compound & system & functional & remark & core-level C 1s binding-energy shift (relative to C bonded to 2 C and Si in gaseous SiPh(OMe)3) [eV] & initial-state part of the C 1s shift (relative to C bonded to 2 C and Si in gaseous SiPh(OMe)3) [eV] & final-state (screening) part of the C 1s shift (relative to C bonded to 2 C and Si in gaseous SiPh(OMe)3) [eV] \\
\hline
amorphous SiO2 with 4.1 OH groups/nm² & C atom (in C7H8OSi; bonded to 2 C and Si) of the adsorbed product of the step O-H* + O-SiPh(OMe)2* → (O)2SiPh(OMe)* + MeOH (earlier: SiPh(OMe)3 binds at O-H and loses OMe as MeOH), areal coverage of 0.69 per square nanometer & r2SCAN ΔSCF on r2SCAN+rVV10 geometries & not checked against measurements; one small patch, and a learned potential made the glass; the surface is metastable, as it has a lower form; the product may have lower forms & 0.33 & 0.85 & -0.52 \\